Calculated properties

thermal ALD of Ir on Ir(211) from IrCp(CO)2, then O3, then H2, doses: 10 Pa for 2 s then 100 Pa for 10 s then 100 Pa for 10 s, with 5 s purges; a mean-field microkinetic model on rev-vdW-DF2 (worse than guessing on published processes) (remark: this model missed its lab check; every site acts as a step edge in the model; the precursor already loosens a ligand as it lands; the model has no sink for the precursor's carbon, so any that stays limits growth; no growth of Ir; that may be false, as this functional puts deposition too far uphill; a gap in growth may be false, as a full layer can jam in the model); net Ir growth per cycle (200 °C): 0.015 atoms/nm²